## gas-phase reaction TaEtCl4 → TaHCl4 + C2H4
PBE0-D3(BJ) results
remark: not checked against measurements; the saddle lies below the separated products
single-step barrier height in enthalpy at 298 K: 111.0 kJ/mol
one-step activation entropy at 298 K and 1 bar: -16 J/(mol K)

## gas-phase reaction Co(acac)(cod) + H2 → CoH(cod) + Hacac, acac: acetylacetonato, cod: 1,5-cyclooctadiene
PBE0-D3(BJ) results
remark: not checked against measurements; the saddle lies below the separated products; a ground state's spin is unsure; oxidative addition wasn't searched
enthalpy of activation, ΔH‡, at T = 298 K for a single step, with separated reactants as the zero of enthalpy: 95.6 kJ/mol
entropy change from separated reactants to the transition state of one step (298 K, 1 bar): -119 J/(mol K)

## gas-phase reaction Lu(OMe)3 → LuH(OMe)2 + HCHO
ωB97M-V//PBE0-D3(BJ) results
remark: not checked against measurements; the saddle lies below the separated products
single-step barrier height in enthalpy at 298 K: 163.3 kJ/mol
ΔG^‡ for one step at 298 K, 1 bar: 169 kJ/mol
ΔG^‡ for one step at 500 K, 1 bar: 172 kJ/mol
ΔG^‡ for one step at 700 K, 1 bar: 174 kJ/mol

## gas-phase reaction cyclo[C(CH3)CH2CH2CH2CH] → cyclo[C(CH3)CHCH2CHCH] + H2
ωB97M(2)//PBE0-D3(BJ) results
remark: the same calculation in ωB97M-V missed its lab check on main-group barriers
activation enthalpy of an individual reaction step at 298 K: 249.1 kJ/mol

## gas-phase reaction Si(OEt)4 + NH3 → Si(NH2)(OEt)3 + EtOH
r2SCAN-D4//PBE0-D3(BJ) results
remark: not checked against measurements; the barrier from the reactants' complex may be much higher
enthalpy of activation, ΔH‡, at T = 298 K for a single step, with separated reactants as the zero of enthalpy: 107.1 kJ/mol

## gas-phase reaction HfI4 + C6H5OH → Hf(OC6H5)I3 + HI, second reactant: a molecular model of a phenolic hydroxyl; surface modeled: an oxidised carbon mask, or a resist
r2SCAN-D4//ωB97X-D3(BJ) results
remark: not checked against measurements
activation enthalpy at 298 K relative to the separated reactants on the singlet surface: 7.3 kJ/mol

## gas-phase silyl group transfer between TiF₄ and SiH₄ producing Ti(SiH₃)F₃ and HF
r2SCAN-D4//ωB97X-D3(BJ) results
remark: not checked against measurements; the saddle lies below the separated products
activation enthalpy at 298 K relative to the separated reactants on the singlet surface: 190.8 kJ/mol

## gas-phase reaction Ru(cyclo[CHCHCHCHN])(EtCp) + C6H5OH → Ru(OC6H5)(EtCp) + cyclo[CHCHCHCHNH], second reactant: a molecular model of a phenolic hydroxyl; surface modeled: an oxidised carbon mask, or a resist
PBE0-D3(BJ)//ωB97X-D3(BJ) results
remark: not checked against measurements; the saddle lies below the separated products
activation enthalpy at 298 K relative to the separated reactants on the singlet surface: 84.9 kJ/mol

## the gas-phase reaction Hf(CH3O)3Cp + cyclo[NHSiH2NHSiH2] → Hf(cyclo[NSiH2NHSiH2])(CH3O)3 + CpH, second reactant: a molecular model of a silazane ring of two Si; surface modeled: silicon nitride
r2SCAN-D4//ωB97X-D3(BJ) results
remark: not checked against measurements; a structure keeps a stray imaginary mode
activation enthalpy at 298 K relative to the separated reactants on the singlet surface: 76.9 kJ/mol

## gas-phase reaction SnMe4 + HF → SnMe3F + CH4
ωB97M-V//PBE0-D3(BJ) results
remark: not checked against measurements; the barrier from the reactants' complex may be much higher
enthalpy of activation, ΔH‡, at T = 298 K for a single step, with separated reactants as the zero of enthalpy: 83.5 kJ/mol
one-step Gibbs activation energy at 298 K and 1 bar with respect to the free reactants: 122 kJ/mol
one-step Gibbs activation energy at 500 K and 1 bar with respect to the free reactants: 149 kJ/mol
one-step Gibbs activation energy at 700 K and 1 bar with respect to the free reactants: 175 kJ/mol

## gas-phase reaction SnMe3(O2CH) → SnHMe3 + CO2
PBE0-D3(BJ) results
remark: not checked against measurements
single-step barrier height in enthalpy at 298 K: 152.4 kJ/mol
one-step activation entropy at 298 K and 1 bar: -5 J/(mol K)

## gas-phase reaction Ge(OMe)4 → GeH(OMe)3 + HCHO
PBE0-D3(BJ) results
remark: not checked against measurements
single-step barrier height in enthalpy at 298 K: 260.7 kJ/mol
one-step activation entropy at 298 K and 1 bar: -1 J/(mol K)

## gas-phase abstraction Cu(iPr-amd) + H → Cu(CH3CH(CH3)NC(CH3)NC(CH3)CH3) + H2, iPr-amd: N,N'-diisopropylacetamidinate
PW6B95-D3(BJ)//ωB97X-D3(BJ) results
remark: the same calculation in ωB97M-V missed its lab check on activation energies
enthalpy of the doublet transition state relative to the separated reactants at 298 K: -88.4 kJ/mol

## gas-phase reaction SiH3N(CH3)2 → SiHN(CH3)2 + H2
optB88-vdW//PBE0-D3(BJ) results
remark: the same calculation in ωB97M-V missed its lab check on main-group barriers
activation enthalpy of an individual reaction step at 298 K: 231.1 kJ/mol

## the gas-phase reaction WF6 + Si(OCH3)(OSiH3)3 → W(OSi(OSiH3)3)F5 + CH3F, second reactant: a molecular model of a methoxy group; surface modeled: silica
r2SCAN-D4//ωB97X-D3(BJ) results
remark: not checked against measurements
activation enthalpy at 298 K relative to the separated reactants on the singlet surface: 203.1 kJ/mol

## gas-phase abstraction Ru(C2H5)Cp(CO)2 + OH → Ru(C2H4)Cp(CO)2 + H2O
PBE0-D3(BJ)//ωB97X-D3(BJ) results
remark: the same calculation in ωB97M-V missed its lab check on activation energies
enthalpy of the doublet transition state relative to the separated reactants at 298 K: -19.4 kJ/mol

## TaF₅ + (CH₃)₃CNH₂ → Ta((CH₃)₃CNH)F₄ + HF (protonolysis, gas phase)
r2SCAN-D4//ωB97X-D3(BJ) results
remark: the same calculation in ωB97M-V missed its lab check on activation energies; the saddle lies below the separated products
activation enthalpy at 298 K relative to the separated reactants on the singlet surface: 42.1 kJ/mol

## the gas-phase silylation SnCl4 + Si2H6 → Sn(SiH3)Cl3 + SiH3Cl
CCSD(T)//ωB97X-D3(BJ) results
remark: not checked against measurements; its basis overbinds saddles with such heavy atoms, so the barrier is probably too low
activation enthalpy at 298 K relative to the separated reactants on the singlet surface: 178.5 kJ/mol

## gas-phase reaction between HfF₄ and atomic H yielding HfF₃ and HF by abstraction
PW6B95-D3(BJ)//ωB97X-D3(BJ) results
remark: the same calculation in ωB97M-V missed its lab check on activation energies; the saddle lies below the separated products; strong spin-orbit coupling is left out
enthalpy of the doublet transition state relative to the separated reactants at 298 K: 92.3 kJ/mol

## gas-phase reaction Zn(tBu)Cl → ZnHCl + Me2C=CH2
CCSD(T)//PBE0-D3(BJ) results
remark: not checked against measurements
single-step barrier height in enthalpy at 298 K: 219.5 kJ/mol

## gas-phase reaction Si(nBu)(NMe2)3 → SiH(NMe2)3 + C4H8, C4H8: 1-butene
CCSD(T)//PBE0-D3(BJ) results
remark: not checked against measurements
single-step barrier height in enthalpy at 298 K: 339.0 kJ/mol

## gas-phase reaction Si(CH3)3(OC(CH3)(CHC(CH3)(O))) → Hacac + Si(CH2)(CH3)2, Hacac: acetylacetone (enol)
ωB97M-V//PBE0-D3(BJ) results
remark: this method missed its lab check on main-group barriers
activation enthalpy of an individual reaction step at 298 K: 296.9 kJ/mol

## gas-phase reaction Hf(OMe)3(OiPr) → Hf(OH)(OMe)3 + propene
ωB97M-V//PBE0-D3(BJ) results
remark: not checked against measurements
single-step barrier height in enthalpy at 298 K: 266.5 kJ/mol
ΔG^‡ for one step at 298 K, 1 bar: 266 kJ/mol
ΔG^‡ for one step at 500 K, 1 bar: 265 kJ/mol
ΔG^‡ for one step at 700 K, 1 bar: 263 kJ/mol

## gas-phase reaction SnCl3(NHiPr) → SnHCl3 + HN=CMe2
PBE0-D3(BJ) results
remark: not checked against measurements
single-step barrier height in enthalpy at 298 K: 202.7 kJ/mol
one-step activation entropy at 298 K and 1 bar: -5 J/(mol K)

## gas-phase reaction Si(tBu)4 → SiH(tBu)3 + Me2C=CH2
ωB97M-V//PBE0-D3(BJ) results
remark: not checked against measurements
single-step barrier height in enthalpy at 298 K: 384.5 kJ/mol
ΔG^‡ for one step at 298 K, 1 bar: 373 kJ/mol
ΔG^‡ for one step at 500 K, 1 bar: 368 kJ/mol
ΔG^‡ for one step at 700 K, 1 bar: 363 kJ/mol

## gas-phase reaction MoCl5 + HF → MoFCl4 + HCl
ωB97M(2)//PBE0-D3(BJ) results
remark: not checked against measurements; the barrier from the reactants' complex may be much higher
enthalpy of activation, ΔH‡, at T = 298 K for a single step, with separated reactants as the zero of enthalpy: 20.0 kJ/mol

## gas-phase reaction Al(CH3CH(CH3)O)(CH3)2 + Si(NH2)4 → Al(NHSi(NH2)3)(CH3CH(CH3)O)(CH3) + CH4, second reactant: a molecular model of an amino group; surface modeled: silicon nitride
PBE0-D3(BJ)//ωB97X-D3(BJ) results
remark: not checked against measurements
activation enthalpy at 298 K relative to the separated reactants on the singlet surface: -4.2 kJ/mol

## gas-phase reaction Sn(iPr)Cl3 → SnHCl3 + propene
ωB97M(2)//PBE0-D3(BJ) results
remark: not checked against measurements
single-step barrier height in enthalpy at 298 K: 320.4 kJ/mol

## gas-phase reaction Si(NMe2)4 + NH3 → Si(NH2)(NMe2)3 + HNMe2
PBE0-D3(BJ) results
remark: not checked against measurements; the barrier from the reactants' complex may be much higher
enthalpy of activation, ΔH‡, at T = 298 K for a single step, with separated reactants as the zero of enthalpy: 142.3 kJ/mol
entropy change from separated reactants to the transition state of one step (298 K, 1 bar): -163 J/(mol K)

## gas-phase reaction SnMe3(NMe2) → SnHMe3 + MeN=CH2
CCSD(T)//PBE0-D3(BJ) results
remark: not checked against measurements
single-step barrier height in enthalpy at 298 K: 256.8 kJ/mol

## gas-phase reaction AlH2Br → AlBr + H2
RPBE//PBE0-D3(BJ) results
remark: the same calculation in ωB97M-V missed its lab check on main-group barriers
activation enthalpy of an individual reaction step at 298 K: 274.7 kJ/mol

## the gas-phase reaction Zn(nPr)Cl → ZnHCl + propene
PBE0-D3(BJ) results
remark: not checked against measurements
single-step barrier height in enthalpy at 298 K: 202.2 kJ/mol
one-step activation entropy at 298 K and 1 bar: -10 J/(mol K)